Computed values

compound & system & method & remark & isotropic ¹¹B hyperfine coupling a [MHz] & axial ¹¹B hyperfine coupling b (A∥ = a + 2b) [MHz] \\
\hline
c-boron nitride & Ni_B, charge -1, spin 1, about Cs symmetry, nucleus: B with 4 N at 1.49 to 1.59 Å, 2.56 Å from the atom with the most spin & HSE06 & in a test radical the isotropic part was over 25% off the all-electron value & 3.91 & 1.31 \\